When 1L PtS₂ supported on CoSi₂ (111) is calculated with r2SCAN+rVV10 with HSE06 band edges (remark: this method failed a lab check: a barrier's change between two contacts, against spectra), the n-SBH is 1.022 eV and the p-SBH is 1.628 eV.
We ran a dielectric-dependent hybrid + spin-orbit coupling on the β-Al₁.₂₅In₀.₂₅Ga₀.₅O₃/β-AlGaO₃ heterojunction, (010) orientation, at the in-plane lattice constant of β-Al₁.₂₅In₀.₂₅Ga₀.₅O₃ and found that its ΔEc (β-AlGaO₃ relative to β-Al₁.₂₅In₀.₂₅Ga₀.₅O₃) is 0.370 eV, its computed bandgap of β-Al₁.₂₅In₀.₂₅Ga₀.₅O₃ is 6.031 eV and its computed bandgap of β-AlGaO₃ is 6.285 eV.
We ran r2SCAN+rVV10 on Cu₃Sn (001) on a ScAl₃ (100) substrate and found that its work of separation is 2.23 J m⁻², its minimum atom–atom distance between film and substrate is 2.40 Å and its Φ(Cu₃Sn) − Φ(ScAl₃) is 0.97 eV.
When amorphous SiO2/largely crystalline HfO2 with an oxide layer of 75% Tm and 25% Po is calculated with r2SCAN (remark: a learned potential made the glass), the additional thickness is 2.666 Å and the energy difference ΔE per cation relative to the parent oxide crystal is 0.044 eV.
We ran r2SCAN+rVV10 on NbB (001) on a trigonal Si₃N₄ (10-10) substrate and found that its minimum atom–atom distance between film and substrate is 1.50 Å and its potential step due to the interface dipole is -2.96 eV.
We ran r2SCAN+rVV10 with HSE06 band edges on P63mc CdSe(10-10) on I4/mmm Ba2ZrO4(001) and found that its ΔEv (CdSe relative to Ba₂ZrO₄) is 1.19 eV and its ΔEc (CdSe relative to Ba₂ZrO₄) is -1.96 eV.
We ran r2SCAN+rVV10 on P6/mmm ScB2(0001) on Fd-3m CoAl2O4(111) (remark: this method failed a lab check: work of separation) and found that its work of separation is 2.38 J m⁻².
When the interface between Pt₃Sn (111) and graphite-type C (0001) is calculated with r2SCAN+rVV10 (remark: this method failed its lab check), the work of separation is 0.50 J m⁻², the Wad (capped at 2γ_metal) is 0.50 J m⁻² and the equilibrium contact angle is 135 deg.